[r2SCAN] TlPbGaF6 (space group P3): average volume per atom = 15.7 A^3/atom
[MS1] WTaAl2 (space group No. 65): average volume per atom = 15.8 A^3/atom